First-principles data

Formula	Symmetry	Method	Result
La2Au2Ga3	C2/m	DFT-r2SCAN	average La Bader charge 1.48 e; average Au Bader charge -1.20 e; average Ga Bader charge -0.19 e
Sr$_2$Au$_3$Ga$_4$Si	P-4m2	DFT-r2SCAN	average Sr Bader charge 1.42 e; average Au Bader charge -1.17 e; average Ga Bader charge 0.26 e; average Si Bader charge -0.39 e